a-SiO2 with an OH site density of 4.1 sites/nm², reaction Mo(CO)6 → Mo(CO)5* + CO at a full inhibitor layer of benzotriazole (bound by benzotriazole + OH* → C6H4N3* + H2O; 2.1 per nm²), less one molecule per cell,, in-plane cell area 1.45 nm², pressure of the gas 10 Pa / transition-state theory on r²SCAN+rVV10 (remark: not checked against measurements; one patch of a glass that a learned potential made; the reference layer relaxed to a lower form; the slab has a lower form; with estimated vibrations) / Arrhenius activation energy of the reaction from the adsorbed state (250 °C): 1.29 eV / log10 of the prefactor of the reaction from the adsorbed state in s⁻¹ (250 °C): 12.9 / log10 of the rate constant of the reaction from the adsorbed state in s⁻¹ (250 °C): 0.5 / log10 of the reverse rate constant in s⁻¹ (250 °C): 6.5 / Arrhenius activation energy of desorption of the gaseous product (250 °C): 0.18 eV / log10 of the prefactor of desorption of the gaseous product in s⁻¹ (250 °C): 13.5